Simulation summary

At the vdW-DF-C09 level, the (010) facet of SnRuLa$_{3}$ in P2$_{1}$/m, No. 11 (7.2-Å-thick slab) (remark: doubtful: it includes the strain energy of another functional's geometry) shows a specific surface energy of 1.37 J/m2. At the GGA-PBEsol level, the (100) facet of TiSi$_{2}$C$_{3}$ in Imm2, No. 44 (9.4-Å-thick slab) shows a specific surface energy of 2.28 J/m2. At the HSE06 hybrid DFT level, the (010) facet of Fe$_{9}$Ge in C2/m, No. 12 (7.9-Å-thick slab) (remark: doubtful: it includes the strain energy of another functional's geometry) shows a specific surface energy of 1.93 J/m2. At the HSE06 hybrid DFT level, the (0001) facet of SnPd$_{6}$Ca$_{2}$ in P-3m1, No. 164 (17.9-Å-thick slab) (remark: doubtful: it includes the strain energy of another functional's geometry) shows a specific surface energy of 0.82 J/m2. At the DFT-LDA level, the (101) surface of NbRh in P4/mmm (6.8 Å film) (remark: doubtful: it includes the strain energy of another functional's geometry) shows a specific surface energy of 2.64 J/m2. At the r2SCAN+rVV10+SOC level, the (010) facet of MoTa$_{5}$ in Cmmm, No. 65 (13.8-Å-thick slab) shows a specific surface energy of 3.03 J/m2. According to DFT-LDA, the (10-11) surface of Ba2N in R-3m (10.1 Å film) (remark: doubtful: it includes the strain energy of another functional's geometry) has a specific surface energy of 0.33 J/m2. At the MEAM (force field) level, the (001) surface of Mn3Co2 in C2/c (11.7 Å film) shows a specific surface energy of 1.73 J/m2. At the PET-OMat-S (machine-learned potential) level, the (100) facet of RuZr$_{5}$ in C2/m, No. 12 (5.1-Å-thick slab) shows a specific surface energy of 1.35 J/m2. At the GGA-PBEsol level, the (100) facet of CaSbO$_{4}$ in P-1, No. 2 (15.4-Å-thick slab) shows a specific surface energy of 1.19 J/m2. According to HSEsol, the (001) facet of CdSe in P4$_{2}$/mnm, No. 136 (10.8-Å-thick slab) (remark: doubtful: it includes the strain energy of another functional's geometry) has a specific surface energy of 0.38 J/m2. According to SevenNet-0 (machine-learned potential), the (110) facet of CrKCs$_{2}$Br$_{6}$ in Fm-3m, No. 225 (7.9-Å-thick slab) has a specific surface energy of 0.11 J/m2. According to HSEsol, the (100) facet of RhRu$_{3}$ in Imm2, No. 44 (4.0-Å-thick slab) (remark: doubtful: it includes the strain energy of another functional's geometry) has a specific surface energy of 3.49 J/m2. According to HISS, the (110) facet of SrAsH in P2$_{1}$/m, No. 11 (15.8-Å-thick slab) (remark: doubtful: it includes the strain energy of another functional's geometry) has a specific surface energy of 0.34 J/m2. According to r2SCAN+SOC, the (100) facet of IrMg$_{2}$Si$_{2}$ in P4/mbm, No. 127 (6.2-Å-thick slab) has a specific surface energy of 1.56 J/m2. At the GAM level, the (110) facet of W$_{2}$VGe$_{3}$Si$_{3}$ in I4mm, No. 107 (4.6-Å-thick slab) (remark: doubtful: it includes the strain energy of another functional's geometry) shows a specific surface energy of 2.43 J/m2. At the r2SCAN meta-GGA level, the (11-20) facet of CuNiIrBa in R3m, No. 160 (6.3-Å-thick slab) (remark: doubtful: it includes the strain energy of another functional's geometry) shows a specific surface energy of 1.43 J/m2. According to SevenNet-l3i5 (machine-learned potential), the (010) surface of BaAu2SnS4 in I222 (11.5 Å film) has a specific surface energy of 0.04 J/m2. According to r2SCAN+D3(BJ), the (11-20) facet of MoZrTi$_{2}$C$_{4}$ in R3m, No. 160 (4.7-Å-thick slab) has a specific surface energy of 3.78 J/m2. At the MACE-MPA-0 (machine-learned potential) level, the (11-20) facet of CrMoWC$_{3}$ in P3m1, No. 156 (7.1-Å-thick slab) shows a specific surface energy of 3.21 J/m2. At the BEEF-vdW level, the (100) facet of SrGeOSe$_{2}$ in P2$_{1}$2$_{1}$2$_{1}$, No. 19 (7.0-Å-thick slab) (remark: doubtful: it includes the strain energy of another functional's geometry) shows a specific surface energy of 0.48 J/m2. According to GGA-PBEsol, the (100) facet of alpha-HoSF (5.6-Å-thick slab) has a specific surface energy of 0.88 J/m2. At the GGA-PBEsol level, the (100) facet of Sn$_{6}$AgAu$_{2}$Pd$_{3}$ in C2/m, No. 12 (13.2-Å-thick slab) shows a specific surface energy of 1.00 J/m2. At the r2SCAN meta-GGA level, the (010) facet of PdCaGe in P2$_{1}$/c, No. 14 (11.4-Å-thick slab) shows a specific surface energy of 1.13 J/m2.